DFT results

With DFT-r2SCAN, we obtain for Y4RhS3 (No. 65) a K0 of 84 GPa.
With DFT-r2SCAN, we obtain for Mg3In2Ga2 (No. 2) an ε2^inter(0.5 eV) of 113, an ε2^inter(0.75 eV) of 87, an ε2^inter(1 eV) of 69, an ε2^inter(1.25 eV) of 56, an ε2^inter(1.5 eV) of 48 and an ε2^inter(2 eV) of 28.